Calculations on a Zn atom (with a share of the trapped electrons; neighbours O at 1.97, 2.05 and 2.22 Å; nearest metal Zn at 2.34 Å; 2.39 Å from the defect) at interstitial H (charge -1; as a hydroxyl; nearest metals Zn at 2.2 Å, Zn at 2.4 Å, Zn at 2.4 Å, Zn at 2.4 Å and Zn at 2.7 Å) in gallium zinc oxide (amorphous, 1 Ga per 2 Zn) with LAK on r2SCAN geometries (remark: such values missed their lab check; a learned potential made the glass; metals trap two of the electrons, and in HSE06 such forms are almost never as stable as charge +1; includes a lasting rearrangement of the glass; the sign means little, as η is near 1) yield a C_Q(⁶⁷Zn) of 26.5 MHz and a quadrupole asymmetry parameter η of 0.90.

Calculations on a Zn atom (bonded to 5 O; 4.00 Å from the defect) at an O vacancy (charge +2; the missing O was bonded to 1 Ga and 2 Zn; nearest metals Ga at 2.4 Å, Zn at 2.7 Å, Zn at 2.7 Å, Zn at 2.7 Å and Zn at 2.8 Å) in gallium zinc oxide (amorphous, 1 Ga per 5 Zn) with LAK on r2SCAN geometries (remark: such values missed their lab check; a learned potential made the glass) yield a C_Q(⁶⁷Zn) of -21.1 MHz.

Calculations on a Zn atom (bonded to 4 O and 1 H; to 4 O without the defect; 2.00 Å from the defect) at an O vacancy with one H 2.2 Å away (charge -1; as H on metal; the missing O was bonded to 1 Ga and 2 Zn; the metals nearest to the vacant site are Zn at 1.6 Å, Ga at 1.7 Å, Zn at 1.7 Å, Zn at 2.7 Å and Zn at 3.3 Å) in amorphous form of InGaZnO4 with r2SCAN (remark: such values missed their lab check; a learned potential made the glass; it may ionize in a larger cell; metals trap two of the electrons, and in HSE06 such forms are almost never as stable as charge +1) yield a C_Q(⁶⁷Zn) of -24.4 MHz and a quadrupole asymmetry parameter η of 0.50.

Calculations on a Zn atom (bonded to 5 O; 3.67 Å from the defect) at an O vacancy (charge 0; the missing O was bonded to 1 Ga and 2 Zn; nearest metals Ga at 1.5 Å, Zn at 1.7 Å, Zn at 2.2 Å, Zn at 3.1 Å and Zn at 3.2 Å) in amorphous mixed oxide of indium, gallium and zinc in the atomic proportions 1:1:4 with HSE06 on r2SCAN geometries (remark: such values missed their lab check; a learned potential made the glass) yield a C_Q(⁶⁷Zn) of -22.1 MHz.

Calculations on a Zn atom (bonded to 4 O; 3.25 Å from the defect) at an O vacancy with one H 3.3 Å away (charge -1; as H on metal; the missing O was bonded to 2 Ga and 1 Zn; the metals nearest to the vacant site are Ga at 1.6 Å, In at 2.0 Å, Ga at 2.2 Å, Zn at 3.3 Å and In at 3.7 Å) in amorphous In-Ga-Zn oxide (In:Ga:Zn = 10:1:1) with HSE06 on r2SCAN geometries (remark: such values missed their lab check; a learned potential made the glass; it may ionize in a larger cell; metals trap two of the electrons, and in HSE06 such forms are almost never as stable as charge +1; includes a lasting rearrangement of the glass) yield a C_Q(⁶⁷Zn) of -16.2 MHz.

With LAK on r2SCAN geometries, we obtain for a Zn atom (bonded to 4 O at 1.96 to 2.16 Å) in indium zinc oxide (amorphous, 1 In per 5 Zn) (defect-free, quenched sample 6) (remark: such values missed their lab check; a learned potential made the glass) a C_Q(⁶⁷Zn) of -24.3 MHz.

Calculations on a Zn atom (bonded to 4 O at 1.93 to 2.04 Å) in amorphous mixed oxide of indium, gallium and zinc in the atomic proportions 1:1:2 (defect-free, quenched sample 7) with r2SCAN with semicore states (remark: such values missed their lab check; a learned potential made the glass) yield a C_Q(⁶⁷Zn) of -9.7 MHz.

With LAK on r2SCAN geometries, we obtain for a Zn atom (bonded to 4 O; 2.29 Å from the defect) at interstitial H (charge -1; as H on metal; nearest metals In at 1.9 Å, In at 2.0 Å, Zn at 2.3 Å, Zn at 2.8 Å and In at 3.2 Å) in amorphous mixed oxide of indium, gallium and zinc in the atomic proportions 3:1:2 (remark: such values missed their lab check; a learned potential made the glass; usually not the lowest form at this charge) a C_Q(⁶⁷Zn) of 17.6 MHz.